compound; system; method; remark; shortest nonbonded distance from adsorbate H to surface N [Å]; largest change in Mg-C bond length on adsorption [Å]
MgCp2 adsorbed on GaN(0001), with NH2 on three in four of the top Ga atoms and NH3 on the rest; coverage 0.95 per nm², intact; r²SCAN+rVV10; the slab has an unscreened polarization field; 2.58; 0.012